crystal	functional	ΔE [eV]
CO release from F₂(H₃SiO)Si-OCF	B3LYP-D4 (Psi4)	-2.280
reaction of F(HO)₂Si-OSiF₃ with two HF molecules	CCSD(T) at the basis limit	-0.156